DFT results

At the rev-vdW-DF2 level, Mo(CH2CHCHCH2)(CH2CHCHCH) on Mo(110) shows a d_min(Mo_ads-Mo_surf) of 2.37 Å, a shortest C–Mo bond length between adsorbate and surface of 2.19 Å, a shortest H–Mo bond length between adsorbate and surface of 2.11 Å, a maximum C-C bond length within the adsorbate of 1.51 Å, a C-H bond length of the adsorbed species of 1.14 Å and a maximum Mo-C bond length within the adsorbate of 2.44 Å.